DFT results

Task: estimate the DFT-HSE06 result for Li2Zn3Ge3O4N4 [P-4] (temperature: 300).
Answer: lattice thermal conductivity along c at 300 K by the Boltzmann equation in HSE06 7.87 W/(m K)